Computed values

Q: What does HSE06-D3(BJ)//r2SCAN+rVV10 give for the etch step (*Ge)2(*GeBr)GeBr → the surface without it + GeBr2(g) (GeBr2 leaving, with its neighbour's Br) on Ge(100) 2×1 with both atoms of every dimer bearing one Br (1.28 nm² supercell) (remark: not checked against measurements; for the first to leave a perfect terrace)?
A: The ΔE to the adsorbed final state, prior to desorption is 3.05 eV.